Simulation summary

BaY2MnS5 (I4/mcm) by r2SCAN + spin-orbit coupling → magnetocrystalline anisotropy constant 0.023 MJ/m³, magnetocrystalline anisotropy (MCA) 0.030 meV per magnetic atom